First-principles data

- MoFePtNi intermetallic in No. 119: PBEsol bulk modulus 256 GPa
- ordered CdAs1.25P0.75 in No. 1: SevenNet-l3i5 (machine-learned potential) bulk modulus 46 GPa
- CdHgZn2Te4 in I-4: r2SCAN bulk modulus 45 GPa
- ordered Ge5Sn0.5Si1.5C in No. 8: PET-MAD-S 1.6 (machine-learned potential) bulk modulus 85 GPa